Computed values

[DFT (r2SCAN)] RuSeTe (100) surface in Pmn21, no. 31, thickness t = 5.9 Å: electron work function = 4.9 eV
[DFT (PBEsol)] TiSi, (010) film, about 8 Å thick: electron work function = 3.7 eV
[DFT (PBE)] Cr3GeN in P-421m, (100) surface, 5.3 Å film (remark: doubtful): electron work function = 4.2 eV
[DFT (r2SCAN)] W2Mo intermetallic, (001)-oriented film, t ≈ 14 Å, outermost W atoms replaced with Nb: electron work function = 3.9 eV
[DFT (PBE)] nickel indium antimonide Ni3In2Sb2 in C2/m, no. 12, (001) surface plane, thickness t = 10.3 Å: electron work function = 4.5 eV
[DFT (PBEsol)] ScAg2Al intermetallic in Fm-3m, no. 225, (110) surface plane, thickness t = 4.6 Å: electron work function = 4.0 eV
[WC] GeMoSi (110) surface in I4mm, no. 107, thickness t = 4.6 Å: electron work function = 4.3 eV
[DFT (PBE)] iron cobalt boride FeCoB2 in P21/m, no. 11, (010) surface plane, thickness t = 6.0 Å: electron work function = 5.0 eV
[DFT-LDA] TiO in P-62m, (10-10) surface, 15.6 Å film: electron work function = 3.9 eV [measured: TiO (phase not stated): work function 4.7 eV (photoemission spectroscopy)]
[optB88-vdW] AsBrW in P63mc, no. 186, 2D sheet, layer count 3 (remark: doubtful): electron work function = 5.8 eV
[DFT (PBE)] CuAuSn intermetallic in I4/mmm, no. 139, (001) surface plane, thickness t = 19.4 Å: electron work function = 4.5 eV
[DFT-LDA] nickel molybdenum silicide Ni6MoSi6 in P6/mmm, no. 191, (10-11) surface plane, thickness t = 11.0 Å: electron work function = 5.1 eV
[DFT (PBEsol)] SrGa2Al2 intermetallic in Imm2, no. 44, (010) surface plane, thickness t = 6.7 Å: electron work function = 3.9 eV
[DFT (PBE)] gray antimony (Sb), (0001) surface plane, thickness t = 7.4 Å: electron work function = 4.3 eV [measured: Sb (rhombohedral, R-3m): work function 4.55 eV]
[r²SCAN+D3(BJ)] AlCu intermetallic, (11-20)-oriented film, ~10 Å thick: electron work function = 4.1 eV
[DFT (r2SCAN)] titanium tantalum silicide TiTaSi4 in F222, no. 22, (110) surface plane, thickness t = 6.2 Å: electron work function = 4.2 eV
[PBE0+D3(BJ)] Ru2GeSi in P21, (100) surface, 9.6 Å film (remark: doubtful: the run may have ended in a false, metastable or unconverged electronic or spin state): electron work function = 4.6 eV
[DFT (PBEsol)] GaPb2Sn2 intermetallic in P2/c, no. 13, (100) surface plane, thickness t = 18.3 Å: electron work function = 4.0 eV
[DFT (PBEsol)] β-NNb2 (10-10) surface, thickness t = 4.6 Å: electron work function = 3.6 eV
[WC] θ-NTa (11-20) surface in P-6m2, no. 187, thickness t = 8.8 Å: electron work function = 4.1 eV [measured: NTa (phase not stated): work function 4.3 eV (film, approximate, gate metal)]
[DFT (PBEsol)] Ag2CuSn in Pmn21, (100) surface, 9.2 Å film: electron work function = 4.6 eV
[DFT-LDA] tantalum chromium selenide Ta3CrSe8, 2D sheet: electron work function = 5.0 eV
[DFT-LDA] palladium silicide Pd2Si in P-62m, no. 189, (10-10) surface plane, thickness t = 5.6 Å: electron work function = 5.0 eV [measured: Pd2Si (P-62m): work function 5.1 eV (approximate mid-value of reported values)]
[DFT (PBE)] hafnium niobium chromium nitride HfNbCrN3 in P3m1, no. 156, (11-20) surface plane, thickness t = 6.3 Å (remark: doubtful): electron work function = 3.5 eV
[DFT-LDA] orthorhombic B2Ru (100) surface, thickness t = 10.0 Å: electron work function = 5.3 eV
[DFT (PBEsol)] CV2 (11-20) surface in P-3m1, no. 164, thickness t = 5.7 Å: electron work function = 3.8 eV
[DFT (PBEsol)] S5SeTi3, 2D sheet: electron work function = 5.7 eV
[DFT (PBE)] NbRu2Al intermetallic in P4/mmm, no. 123, (110) surface plane, thickness t = 4.4 Å: electron work function = 4.6 eV
[DFT (r2SCAN)] CoSi2, (111) film, about 12 Å thick: electron work function = 5.2 eV
[vdW-DF] MnCo3 intermetallic in Pmmm, no. 47, (110) surface plane, thickness t = 4.0 Å (remark: doubtful: the cells may differ in a second way, such as a distortion that only some of them made, so their differences needn't come from the stated change): electron work function = 4.2 eV
[DFT (r2SCAN)] Nb2CN in R-3m, (10-10) surface, 4.5 Å film: electron work function = 4.2 eV
[DFT (PBE)] TaVN2 in Imm2, (100) surface, 4.3 Å film: electron work function = 4.0 eV